| crystal | system | method | remark | result |
|---|---|---|---|---|
| the reaction AlClI* → AlI* + Cl* on Al/Cu-terminated θ-CuAl2(101) | - | RPBE//rev-vdW-DF2 | the surface itself rearranges | activation barrier from the adsorbed reactant 0.34 eV |
| CH3CH(CH3)OH* → CH3CH(CH3)O* + H* on Ru(0001) with 3.1 Me-amd per nm² | 1.59 nm² cell, Me-amd: N,N'-dimethylacetamidinate | r²SCAN+rVV10//rev-vdW-DF2 | the same calculation in rev-vdW-DF2 missed its lab check on clean surfaces' barriers | activation barrier from the adsorbed reactant 0.59 eV; energy of the transition state relative to the gas-phase reactant 0.13 eV |